First-principles data

interface of In$_{0.4375}$Al$_{0.3125}$Ga$_{0.25}$P with Ge grown on Ge(110)
functional: HSE06 with spin–orbit coupling
hole barrier from the first layer into the second: -1.19 eV
theoretical first layer's gap: 2.18 eV
theoretical second layer's gap: 0.716 eV

Pnma CuSbS$_{2}$(001) grown on Pm-3m BaSnO$_{3}$(100)
functional: r²SCAN+rVV10
work of separation: 0.874 J/m²
shortest distance across: 2.11 Å
interface dipole: 0.221 eV

Pm-3m Ti$_{3}$AlN(100) grown on P6$_{3}$/mmc CaIn$_{2}$P$_{2}$(0001), fit 2
functional: r²SCAN+rVV10
remark: this method failed a lab check: work of separation
work of separation: 2.03 J/m²

Fm-3m PbTe(100) on top of Pnma Sr$_{3}$GeO(010)
functional: r²SCAN+rVV10 with HSE06 band edges
valence offset (film less substrate): -0.934 eV
conduction offset (film less substrate): -1.21 eV